formula; space group; functional; volume [Å³ per atom]
RbKUO₄; I4mm, tetragonal; r²SCAN; 18.4
Ni12B5As; Immm; r²SCAN; 9.2
Y₂ZrSe₅; Pnma, orthorhombic; r²SCAN; 23.5
LiAcSbH; P3m1, trigonal; r²SCAN; 21.3
Ag₂NbVS₄; P-6m2, hexagonal; r²SCAN; 18.4
YInSn; P3m1; r²SCAN; 27.4
MnAu₆Zn₂; C2/m, monoclinic; r²SCAN; 16.8
W₁₀Si₃B₃; Fmm2, orthorhombic; r²SCAN; 13.1
La₂Ga₂Se; R-3m, rhombohedral; r2SCAN+rVV10; 25.6
NaCaUBr6; P-31c; r2SCAN+U; 34.4
Ta₃VW₄; P4/mmm, tetragonal; r²SCAN; 16.2
LiCaPuF₈; C2, monoclinic; r2SCAN+U; 13.0
Ag₃CuCl₄; I-42m, tetragonal; r2SCAN+rVV10; 20.7
Ti11Zn9Ga4; Cmmm; r²SCAN; 15.5
CsGaCrF₆; Imma, orthorhombic; r2SCAN+U; 15.8
WFe₄Ru; F-43m, cubic; r²SCAN; 12.5
Cs₂YbFe(CN)₆; Fm-3m, cubic; r²SCAN; 19.8
Fe₄Ni₂GeSi; P-4m2, tetragonal; r²SCAN; 11.4
TlMgMnCl₅; C2/c, monoclinic; r2SCAN+U+rVV10; 26.1
La₂Pd₃AuGa₄; P-4m2, tetragonal; r²SCAN; 19.9
U2Np3O10; P-1; r2SCAN+U; 13.5
PbPdPaSe₃; P2₁/m, monoclinic; r2SCAN+rVV10; 26.1
Ba2BePaS5; P21; r2SCAN+rVV10; 26.0
La₂Rh₄Ge₃P; P-4m2, tetragonal; r²SCAN; 18.3
La₄CuAu₃; Pmm2, orthorhombic; r²SCAN; 27.2
LaPtAl; P-62m, hexagonal; r²SCAN; 21.9
NbNiCu; Immm, orthorhombic; r²SCAN; 13.1
TiFePt₂; P4/mmm, tetragonal; r²SCAN; 14.4
CrRh₄AgGa₂; P4/mmm, tetragonal; r²SCAN; 14.0
SrZnAl₂; Cmcm, orthorhombic; r²SCAN; 22.8
Mg2Pd3Sn; Cmmm; r²SCAN; 16.5
Sc₃Pd₂Zn₇; R-3m, rhombohedral; r²SCAN; 16.3